Calculated properties

spinel Sc₂MgSe₄, neutral vacant Sc site, 28 atoms per supercell, pure elements as reference | MACE-MPA-0 (machine-learned potential) (remark: doubtful: the cell, or its vacuum, may be too small for this result) | formation energy 6.0 eV
ZrAsS (Immm), (100) surface, 7.2 Å film | r²SCAN | surface energy σ 1.3 J m⁻²
Zn₂MoHf₂ (Cmmm, #65), (100) face, 5.4 Å thick layer | BEEF-vdW | calculated Eg 0.0 eV
orthorhombic NbCaO₃ | SevenNet-0 (machine-learned potential) | ΔHf -2.8 eV per atom